Calculated properties

Crystal & Space group & System & Theory & Remark & Result \\
\hline
amorphous In-Ga mixed oxide with a molar In-to-Ga ratio of 1:1 & - & O atom (neighbours Ga at 1.84 Å (which has 4 O), In at 2.07 Å (5 O), In at 2.24 Å (6 O)), defect-free, melt-quenched sample 6 & LAK ΔSCF on r²SCAN geometries & not checked against measurements; a learned potential made the glass & E$_{B}$(O 1s) − ⟨E$_{B}$(O 1s, defect-free film)⟩ 0.02 eV \\
fluorinated (-111) facet of m-HfO$_{2}$ (θ_F = 18.3 nm⁻²) & - & O atom (bonded to C, and to Hf of the surface) of intact adsorbed acetone, surface concentration Γ = 0.76 nm⁻² & PBEsol ΔSCF on r²SCAN+rVV10 geometries & not checked against measurements; the surface is metastable, as it has a lower form; a bond of the surface opens & core-level O 1s binding-energy shift (relative to O bonded to C in gaseous acetone) 1.51 eV \\
amorphous In-Ga-Zn oxide (In:Ga:Zn = 5:1:6) & - & O atom (neighbours Zn at 1.94 Å (which has 3 O), Zn at 1.98 Å (4 O), Zn at 1.98 Å (4 O), In at 2.16 Å (5 O); 3.17 Å from the defect) at an O vacancy (charge +2; the missing O was bonded to 1 In and 2 Zn; nearest metals In at 2.2 Å, Zn at 2.7 Å, Zn at 2.8 Å, Zn at 2.8 Å and Zn at 3.0 Å) & HSE06 ΔSCF on r²SCAN geometries & not checked against measurements; a learned potential made the glass; includes a lasting rearrangement of the glass; without the cell's charged background, about 0.2 eV higher per unit of positive charge & E$_{B}$(O 1s) − ⟨E$_{B}$(O 1s, defect-free film)⟩ 0.53 eV \\
α-cristobalite SiO2(101) with 4.9 single silanols per nm² & - & O atom (in H2IO3Si; bonded to O and Si) of the adsorbed product of the step O-SiH2I* + O3 → O-SiHI(OOOH)* (earlier: SiH2I2 binds at O-H and loses I as HI), coverage 0.61 per nm² & HSE06 ΔSCF on r²SCAN+rVV10 geometries & not checked against measurements; the product may have lower forms & ΔBE(O 1s) vs. O bonded to O in O$_{3}$(g) -2.69 eV \\
amorphous In-Ga mixed oxide with a molar In-to-Ga ratio of 1:2 & - & O atom (neighbours Ga at 1.83 Å (which has 4 O), In at 2.04 Å (5 O), In at 2.12 Å (5 O); 2.56 Å from the defect) at interstitial H (charge -1; as H on metal; nearest metals Ga at 1.7 Å, In at 1.9 Å, Ga at 3.1 Å, Ga at 3.2 Å and In at 3.2 Å) & r²SCAN ΔSCF & not checked against measurements; a learned potential made the glass; usually not the lowest form at this charge; includes a lasting rearrangement of the glass; without the cell's charged background, about 0.2 eV higher per unit of positive charge & E$_{B}$(O 1s) − ⟨E$_{B}$(O 1s, defect-free film)⟩ 0.00 eV \\
GeO2 on Ge(001) & - & O atom (bonded to 2 Ge at 1.74 to 1.80 Å with an angle of 167°; 1.8 Å from the defect's centre; 0.5 Å into the Ge from the interface) at a Ge dangling bond (backed by two Ge and one O) (charge -1; 0.3 Å into the Ge from the interface) in a stack & r²SCAN ΔSCF on HSE06 geometries & atoms' shifts narrowly missed their lab check; one small model of the interface; includes this model's interface dipole & O 1s XPS peak shift toward higher binding energy from the average position inside the amorphous GeO$_{2}$ before the defect is introduced -2.09 eV \\
TiN(111)/HfO$_{2}$(001)/TiN(111) heterostructure with HfO$_{2}$ in the monoclinic phase & - & O atom (bonded to 3 Hf at 2.02 to 2.20 Å; 2.4 Å from the defect's centre; 3.2 Å into the monoclinic HfO2(001) from the electrode's outer plane) at an O vacancy (0.9 Å outside the electrode's outer plane) in a stack & r²SCAN ΔSCF & atoms' shifts narrowly missed their lab check; one small model of the interface & O 1s CLS vs. the same atom with the defect absent 0.10 eV \\
amorphous In-Ga-Zn oxide (In:Ga:Zn = 5:1:3) & - & O atom (neighbours Ga at 1.81 Å (which has 3 O), Zn at 1.97 Å (4 O), In at 2.09 Å (6 O); 1.98 Å from the defect) at an O vacancy holding one H (charge -1; as H on metal; the missing O was bonded to 1 In, 1 Ga and 1 Zn; nearest metals Zn at 1.5 Å, In at 2.1 Å, Ga at 2.5 Å, Zn at 3.3 Å and Zn at 3.4 Å) & r²SCAN ΔSCF & not checked against measurements; a learned potential made the glass; it may ionize in a larger cell; metals trap two of the electrons, and in HSE06 such forms are almost never as stable as charge +1; without the cell's charged background, about 0.2 eV higher per unit of positive charge & E$_{B}$(O 1s) − ⟨E$_{B}$(O 1s, defect-free film)⟩ -0.91 eV \\
a-HfO$_{2}$-coated a-In$_{2}$O$_{3}$ & - & O atom (bonded to 1 H at 0.97 Å and 2 In at 2.08 to 2.19 Å; bonded to the added H; 3.2 Å into the amorphous In2O3 from the interface) at an In vacancy with added 3 H (charge +2; 3.5 Å into the amorphous In2O3 from the interface) in a stack & r²SCAN ΔSCF on HSE06 geometries & atoms' shifts narrowly missed their lab check; one small model of the interface; includes a wider rearrangement of the stack & O 1s CLS vs. the same atom with the defect absent 1.98 eV \\
amorphous SiO2 on amorphous InGaZnO4 (model 2) & - & O atom (bonded to 1 H at 1.01 Å, 1 Ga at 1.89 Å and 1 In at 2.19 Å; bonded to the added H; 4.7 Å into the amorphous InGaZnO4 from the interface) at Al on Ga's site with added H (charge +1; 6.3 Å into the amorphous InGaZnO4 from the interface) in a stack & r²SCAN ΔSCF on HSE06 geometries & atoms' shifts narrowly missed their lab check; one small model of the interface; includes a wider rearrangement of the stack & O 1s CLS vs. the same atom with the defect absent 1.77 eV \\
amorphous Ga$_{2}$O$_{3}$ & - & O atom (neighbours Ga at 1.89 Å (which has 4 O), Ga at 1.91 Å (4 O), Ga at 2.01 Å (5 O); 1.68 Å from the defect) at an O vacancy (charge +2; the missing O was bonded to 3 Ga; nearest metals Ga at 1.6 Å, Ga at 2.0 Å, Ga at 2.1 Å, Ga at 3.6 Å and Ga at 3.6 Å) & r²SCAN ΔSCF & not checked against measurements; a learned potential made the glass; includes a lasting rearrangement of the glass; without the cell's charged background, about 0.2 eV higher per unit of positive charge & E$_{B}$(O 1s) − ⟨E$_{B}$(O 1s, defect-free film)⟩ 0.07 eV \\
amorphous InGaZnO_x (In/Ga/Zn molar ratio 2/3/1) & - & O atom (of those within 4 Å) whose 1s level changes most at an O vacancy holding one H (charge -1; with two electrons trapped on metals) & HSE06 ΔSCF on r²SCAN geometries & not checked against measurements; a learned potential made the glass; without the cell's charged background, about 0.2 eV higher per unit of positive charge; some sites may ionize in a larger cell; some sites aren't minima in HSE06; some sites include a lasting rearrangement of the glass; most sites are probably less stable than at charge +1 & mean O 1s core-level binding-energy shift over 30 sites (relative to the O mean in the defect-free film) -0.32 eV; O 1s core-level binding energy shift relative to the O average in the defect-free film (minimum over 30 sites) -1.24 eV; O 1s binding energy minus its mean over O atoms in the defect-free film, highest of 30 sites 0.87 eV; ΔBE(O 1s) vs. the defect-free film's O mean, avg. of the 4 sites bonded to 2 In + 1 Ga -0.35 eV; ΔBE(O 1s) vs. the defect-free film's O mean, avg. of the 3 sites bonded to 2 In + 2 Ga 0.32 eV; mean O 1s core-level binding-energy shift over the 6 sites bonded to 2 In, 1 Ga and 1 Zn (relative to the O mean in the defect-free film) -0.33 eV \\
Pt(111)/monoclinic HfO$_{2}$(010)/Pt(111) stack & - & O atom (bonded to 4 Hf at 2.08 to 2.30 Å; 3.8 Å from the defect's centre; 4.1 Å into the monoclinic HfO2(010) from the electrode's outer plane) at interstitial N (1.2 Å outside the electrode's outer plane) in a stack & PBEsol ΔSCF on r²SCAN geometries & atoms' shifts narrowly missed their lab check; one small model of the interface & O 1s CLS vs. the same atom with the defect absent 0.05 eV; O 1s initial-state shift referenced to the same atom without the defect 0.07 eV; final-state contribution to the O 1s core-level shift relative to the same atom without the defect -0.02 eV \\
amorphous In-Zn mixed oxide with a molar In-to-Zn ratio of 1:2 & - & O atom (neighbours Zn at 2.03 Å (which has 4 O), In at 2.09 Å (4 O), In at 2.11 Å (5 O); 2.53 Å from the defect) at an O vacancy holding one H (charge +1; as H on metal; the missing O was bonded to 2 In and 1 Zn; nearest metals Zn at 1.8 Å, In at 2.0 Å, In at 2.3 Å, In at 3.2 Å and Zn at 3.5 Å) & HSE06 ΔSCF on r²SCAN geometries & not checked against measurements; a learned potential made the glass; without the cell's charged background, about 0.2 eV higher per unit of positive charge & E$_{B}$(O 1s) − ⟨E$_{B}$(O 1s, defect-free film)⟩ 0.41 eV \\
amorphous SiO2 on monolayer MoS2 & - & O atom (bonded to 2 Si at 1.62 to 1.65 Å with an angle of 119°; 2.7 Å from the defect's centre; 6.0 Å into the amorphous SiO2 from the other interface) at an O vacancy (charge 0; 7.6 Å into the amorphous SiO2 from the interface) in a stack & PBEsol ΔSCF on HSE06+D3(BJ) geometries & atoms' shifts narrowly missed their lab check; one small model of the interface & O 1s XPS peak shift toward higher binding energy from the average position inside the amorphous SiO$_{2}$ before the defect is introduced -0.25 eV; initial-state (IS) core-level shift ΔE$_{IS}$ of O 1s, with the mean binding energy inside the defect-free amorphous SiO$_{2}$ taken as zero -0.04 eV; final-state contribution to the O 1s core-level shift relative to the mean line inside defect-free amorphous SiO$_{2}$ -0.21 eV \\
a-Hf$_{0.5}$Zr$_{0.5}$O$_{2}$-coated a-SiO$_{2}$ & - & O atom (bonded to 2 Zr at 2.04 to 2.12 Å and 1 Hf at 2.21 Å; 3.5 Å from the defect's centre; 1.3 Å into the amorphous Hf0.5Zr0.5O2 from the interface) at an O vacancy (charge +2; 2.7 Å into the amorphous Hf0.5Zr0.5O2 from the interface) in a stack & r²SCAN ΔSCF on HSE06 geometries & atoms' shifts narrowly missed their lab check; one small model of the interface; includes a wider rearrangement of the stack; atoms move off their sites & O 1s CLS vs. the same atom with the defect absent 1.22 eV \\
amorphous HfO2 on monolayer WS2 & - & O atom (bonded to 3 Hf at 2.02 to 2.13 Å; 1.8 Å from the defect's centre; 3.3 Å into the amorphous HfO2 from the interface) at an O vacancy (charge +2; 4.2 Å into the amorphous HfO2 from the interface) in a stack & PBEsol ΔSCF on HSE06+D3(BJ) geometries & atoms' shifts narrowly missed their lab check; one small model of the interface & O 1s CLS vs. the same atom with the defect absent 1.03 eV; O 1s initial-state shift referenced to the same atom without the defect 1.03 eV; final-state contribution to the O 1s core-level shift relative to the same atom without the defect 0.00 eV \\
Si$_{0.5}$Ge$_{0.5}$(100)-(2×1) slab whose dimer atoms each carry one Cl & - & O atom (in O3Ru; bonded to Ru, and to Si of the surface) of reacted RuO4 (split into O2Ru (on Ge and Si), O (on Ge and Si) and O (on Si)), surface concentration Γ = 0.82 nm⁻² & PBEsol ΔSCF on r²SCAN+rVV10 geometries & not checked against measurements; one random arrangement of the alloy; other products may be lower & O 1s BE shift (reference: O attached to Ru in RuO$_{4}$ vapor) -3.14 eV \\
alpha-aluminum oxide & R-3c & $\mathrm{Va_{O}}$-$\mathrm{Ca_{Al}}$ complex, charge +1, atom: O with 3 Al at 1.82 to 1.90 Å and 1 Ca at 2.49 Å, 2.5 Å from the defect & HSE06 ΔSCF on r²SCAN geometries & such values missed their lab check & O 1s binding energy shift with respect to the pristine bulk -0.49 eV \\
amorphous InGaZnO_x (In/Ga/Zn molar ratio 1/3/6) & - & O atom (neighbours Ga at 1.80 Å (which has 4 O), Zn at 1.92 Å (4 O), Zn at 1.94 Å (2 O); 3.05 Å from the defect) at an O vacancy holding one H (charge -1; as H on metal; the missing O was bonded to 1 Ga and 3 Zn; nearest metals Zn at 1.5 Å, Ga at 1.7 Å, Zn at 2.0 Å, Zn at 2.3 Å and Ga at 3.5 Å) & r²SCAN ΔSCF & not checked against measurements; a learned potential made the glass; metals trap two of the electrons, and in HSE06 such forms are almost never as stable as charge +1; without the cell's charged background, about 0.2 eV higher per unit of positive charge & E$_{B}$(O 1s) − ⟨E$_{B}$(O 1s, defect-free film)⟩ -0.47 eV \\
HfO$_{2}$ with an interfacial layer of SiO$_{2}$ on Si$_{0.75}$Ge$_{0.25}$(001) strained to match silicon & - & O atom (bonded to 2 Si at 1.62 Å with an angle of 148°; 3.3 Å from the defect's centre; 2.5 Å into the amorphous SiO2 from the Si0.75Ge0.25/SiO2 interface at the channel's upper face) at a Si dangling bond (backed by one Ge, one O and one Si) with added NH2 (charge 0; 0.3 Å into the amorphous SiO2 from the Si0.75Ge0.25/SiO2 interface at the channel's upper face) in a stack & HSE06 ΔSCF & atoms' shifts narrowly missed their lab check; one small model of the interface; the alloy is an ordered stand-in & O 1s CLS vs. the same atom with the defect absent 0.10 eV \\
amorphous In-Ga mixed oxide with a molar In-to-Ga ratio of 2:1 & - & O atom (neighbours Ga at 1.91 Å (which has 4 O), Ga at 1.98 Å (5 O), In at 2.27 Å (6 O), In at 2.40 Å (3 O); 2.51 Å from the defect) at an O vacancy with one H 2.6 Å away (charge -1; as H on metal; the missing O was bonded to 2 In and 1 Ga; the metals nearest to the vacant site are In at 1.4 Å, In at 1.9 Å, Ga at 2.2 Å, In at 3.4 Å and In at 3.4 Å) & r²SCAN ΔSCF & not checked against measurements; a learned potential made the glass; metals trap two of the electrons, and in HSE06 such forms are almost never as stable as charge +1; without the cell's charged background, about 0.2 eV higher per unit of positive charge & E$_{B}$(O 1s) − ⟨E$_{B}$(O 1s, defect-free film)⟩ 0.30 eV \\
HfO$_{2}$/SiO$_{2}$ (IL)/Si(001) & - & O atom (bonded to 2 Si at 1.65 to 1.66 Å with an angle of 142°; 5.8 Å from the defect's centre; 0.1 Å into the Si from the Si/SiO2 interface at the channel's upper face) at interstitial H (charge 0; spin moment 1 μB; 1.4 Å into the amorphous SiO2 from the Si/SiO2 interface at the channel's upper face) in a stack & PBEsol ΔSCF on HSE06 geometries & atoms' shifts narrowly missed their lab check; one small model of the interface; the mean of any spin-split line & O 1s CLS vs. the same atom with the defect absent -0.02 eV \\